- LiIrF₆ (space group R3̄): r2SCAN Li-projected mean phonon frequency 304 cm⁻¹, Ir-projected mean phonon frequency 197 cm⁻¹, F-projected mean phonon frequency 318 cm⁻¹
- La2Hf2O5S2 (space group I4/mmm), at 600 K: r2SCAN median mean free path Λ of thermal energy carriers 27 nm, median group velocity vg of the heat carriers 2.6 km/s, median heat-carrier lifetime 9.2 ps